RuO4/Rh(111), clean surface, not dissociated, surface concentration 1.01E14 cm-2
functional: vdW-DF2
remark: partly dissociated, with a bond stretched by over 18%; at best metastable, as a reacted form is lower in r2SCAN+rVV10
shortest bond from adsorbate Ru to surface Rh: 2.50 Å